orthorhombic Rb₂CoSi₂O₆ (space group C222₁) by PBE+U → average volume per atom 15.9 Å3/atom